## SnBi2Te4, sheet
HSE06@PBE results
calculated smallest direct gap: 1.157 eV

## monoclinic Li2TaNbO6 [C2/m, no. 12], uniaxial strain ε = +1.2% along [100]
HSE06@PBE results
calculated band gap: 5.7 eV